{"formula": "Na3LiTc2O6", "sg": "C2/m", "xc": "DFT-HSE06", "calculated smallest direct gap [eV]": 3.60}
{"formula": "Cd5TeS4", "sg": "R3m", "xc": "r2SCAN+rVV10", "average net Bader charge per Cd atom [e]": 0.87, "average net Bader charge per Te atom [e]": -0.60, "average net Bader charge per S atom [e]": -0.93}
{"formula": "cadmium sulphide (CdS)", "sg": "I4/m", "xc": "r2SCAN+rVV10", "∂Eg/∂p [meV/GPa]": 13.5, "calculated hydrostatic deformation potential of the gap (dE_g/dlnV) [eV]": -0.60, "calculated hydrostatic deformation potential of the lowest direct gap (dE/d ln V) [eV]": -0.60, "bulk modulus B [GPa]": 44.7, "experimental value": "CdS (P63mc): pressure slope of the gap 45 meV/GPa, bulk modulus 59 GPa"}
{"formula": "Cs3RbMg2Br8", "sg": "P-3m1", "xc": "r2SCAN+rVV10", "n-type DOS effective mass [m_0]": 0.38, "Nc at 300 K [cm^-3]": 6e+18, "CB1–CB2 separation [eV]": 1.42, "hole effective mass [m_0]": 35, "effective hole mass for density of states calculations [m_0]": 17, "effective density of states in the valence band at 300 K [cm^-3]": 1.8e+21}
{"formula": "La4InAl", "sg": "C2/m", "xc": "DFT-r2SCAN", "calculated band-gap energy [eV]": 0.00}
{"formula": "Mn3FeS4", "sg": "P-43m", "xc": "DFT-r2SCAN", "formation energy relative to the convex hull [meV per atom]": 91, "cohesive energy per atom [eV per atom]": 4.16, "volumetric mass density [g/cm^3]": 3.28}
{"formula": "C5H12BrNO", "sg": "P21/m", "xc": "r2SCAN+rVV10", "2p-projected electron count per C site in the occupied bands": 2.9, "carbon 2p band centre (filled states only, valence band top at zero) [eV]": -5.34, "1s-projected electron count per H site in the occupied bands": 0.7, "hydrogen 1s band centre (filled states only, valence band top at zero) [eV]": -5.56, "2p-projected electron count per O site in the occupied bands": 4.5, "oxygen 2p band centre (filled states only, valence band top at zero) [eV]": -3.71}
{"formula": "SrPb2NpO6", "sg": "R3", "xc": "DFT-r2SCAN", "absolute value of the spin moment μS at the Np site (SOC included) [Bohr magnetons]": 0.95, "total spin magnetization with SOC [μB per formula unit]": 0.94}
{"formula": "MgCu6In", "sg": "Amm2", "xc": "DFT-r2SCAN", "partial DOS of Cu 3d states at EF per eV and Cu atom": 0.086, "partial DOS of In 5s states at EF per eV and In atom": 0.097, "partial DOS of In 5p states at EF per eV and In atom": 0.39}
{"formula": "LaGaF", "sg": "R-3m", "xc": "DFT-r2SCAN", "main component Vzz of the EFG tensor at La [×10²¹ V/m²]": -2.55, "La-site field-gradient asymmetry parameter": 0.00, "La quadrupolar coupling magnitude [MHz]": 12.7, "highest nuclear quadrupole resonance frequency of lanthanum [MHz]": 2.72, "main component Vzz of the EFG tensor at Ga [×10²¹ V/m²]": -2.10, "Ga-site field-gradient asymmetry parameter": 0.00}
{"formula": "Ba3PdAg2", "sg": "Pnma", "xc": "DFT-r2SCAN", "density of electronic states at εF [per eV per atom]": 0.45}
{"formula": "Co4Ni2Ir3", "sg": "C2/m", "xc": "DFT-r2SCAN", "plasma frequency [eV]": 4.12, "root mean square (RMS) electron velocity on the Fermi surface [×10⁵ m/s]": 2.82, "λ × ρ0 [×10⁻¹⁶ Ω m²]": 9.54, "ωp,min [eV]": 3.55, "maximum plasma frequency [eV]": 4.63, "best-axis ρλ [×10⁻¹⁶ Ω m²]": 7.63}